compound  symmetry  case  method  remark  result
monoclinic ordered In0.5Al0.5P0.375As0.625  Cm, no. 8  neutral vacancy on the In sublattice (VIn) (site 4 of 4), periodic cell with 32 atoms  r2SCAN meta-GGA  doubtful: the moment doesn't fit the electron count, so bands are partly filled on this k-mesh  net spin magnetisation per cell 2.157 μB; largest atomic spin magnetic moment 0.450 μB
BaRuIrAs2  I-4m2  (100) surface, 4.1 Å film  DFT (PBEsol)  -  E_vac − EF 4.30 eV
In2TeS4  I4/m  (100) surface, 14.5 Å film  DFT (PBEsol)  -  E_surf 0.27 J m⁻²
rhombohedral Y-Zn-Al compound Y4Zn3Al  R-3m, no. 166  -  r²SCAN+D3(BJ)  -  density of states within about 0.2 eV of the Fermi energy 0.748 states/eV per atom
hexagonal Na6AsBi  P-6m2, no. 187  (11-20)-oriented surface, 13.1-Å-thick slab  HISS  -  electron affinity χ 3.23 eV
monoclinic SbGaTe3  P21/m, no. 11  2D slab, 2-layer stack  HSE06+D3  -  cleavage energy Ecl 0.20 J m⁻²
Hf2Ta2CN3  P-3m1  -  PET-OMat-S (machine-learned potential)  without LO-TO splitting  highest phonon wavenumber at q = 0 (without LO–TO splitting) 702 cm-1
monoclinic ordered In0.5Ga0.5S  P21/m, no. 11  -  PET-OMAD-S (machine-learned potential)  -  formation energy from the elements -0.49 eV per atom
orthorhombic Pb3SnSSe3  Amm2, no. 38  neutral vacancy on the Se sublattice (VSe) (next to 4 Pb and 2 Sn), 32-atom simulation cell, with respect to the elemental phases  vdW-DF-C09  doubtful: it includes the strain energy of another functional's geometry  defect formation energy 2.63 eV
TiAl3-type VPd3  -  substitutional Ag on the Pd site (Ag_Pd) (site 1 of 2), 1/24 substitution  r2SCAN meta-GGA  -  density of states within about 0.4 eV of the Fermi energy 0.808 states/eV per atom; spin polarization P close to the Fermi level 40.54 %; largest atomic spin magnetic moment 1.341 μB
tetragonal Co-Pt-Ni compound CoPt2Ni  I4/mmm, no. 139  (100)-oriented surface, 3.8-Å-thick slab  r2SCAN meta-GGA  -  E_vac − EF 5.19 eV
hexagonal Sc-Ru-Co-Sn compound Sc3RuCo2Sn3  P-62m, no. 189  (10-10)-oriented surface, 12.8-Å-thick slab  BEEF-vdW  doubtful: it includes the strain energy of another functional's geometry  E_surf 1.42 J m⁻²
hexagonal La3YO6 (lanthanum yttrium oxide)  P-6m2, no. 187  substitutional Cl on the O site (ClO), 1/18 substitution  r2SCAN meta-GGA  -  lattice parameter along the a axis 6.323 angstrom; unit-cell edge length c 6.455 angstrom; ⟨d⟩ from the doped site to its 4 NNs 2.899 angstrom; change in average atomic volume 1.091 %
tetragonal Zr5NbCN5  P4/mmm, no. 123  -  BEEF-vdW  -  density of states within about 0.4 eV of the Fermi energy 0.303 states/eV per atom
cubic Hf-Ir compound Hf2Ir  Fd-3m, no. 227  substitutional Sc on the Hf site (ScHf) (6-fold site), 1/16 substitution  r2SCAN meta-GGA  -  ΔE_sub 0.12 eV
orthorhombic Ta-V-Pt-Ni compound TaVPt4Ni2  C222, no. 21  -  r2SCAN meta-GGA  -  V/N 14.1 Å³ per atom